Simulation summary

1. amorphous SiO$_2$ surface with an F coverage of 4.1 nm⁻², ligand transfer F* + HCOOH → HCOO* + HF, which hands HCOO to a top Si atom (originally bonded to 3 O and 1 F), simulation cell with a 1.45 nm² cross-section parallel to the surface: RPBE//r2SCAN+rVV10 (remark: r2SCAN+rVV10 missed its lab check on barriers; one patch of a glass that a learned potential made; the surface is metastable, as it has a lower form) barrier height measured from the adsorbed state 0.94 eV, transition-state energy relative to the separated reactants 1.15 eV, reverse reaction barrier with the products still adsorbed 0.56 eV, overall barrier height with desorption, max(E$_j$ − E$_i$) for state j after state i 1.15 eV